Computed values

* Cu2 F5 N1 O1 [#9]: HSE06 mean altermagnetic splitting in HSE06 0.073 eV